Calculated properties

ωB97M-V//r2SCAN+rVV10 gives the reaction F* + HfCl4 → Cl* + HfFCl3 on amorphous SiO2 slab terminated by 4.1 F per nm² (1.45 nm² surface unit cell) (remark: r2SCAN+rVV10 missed its lab check on barriers; an unconfirmed saddle; one patch of a glass that a learned potential made; the slab has a lower form) an activation energy Ea referenced to the adsorbed state of 0.92 eV and an energy of the transition state with respect to the separated reactants of 0.26 eV.

HSE06-D3(BJ)//r2SCAN+rVV10 gives the etch step (*Si)SiF3 → *SiF + SiF2(g) (SiF2 leaving) on Si(111):H with one H per top Si (surface unit cell of 1.15 nm²) (remark: r2SCAN+rVV10 missed its lab check on barriers) an Ea of 2.29 eV, an Ea,rev (from the adsorbed products) of 0.23 eV and an effective activation energy Ea,eff (largest uphill climb from any state to a later one, desorption included) of 2.41 eV.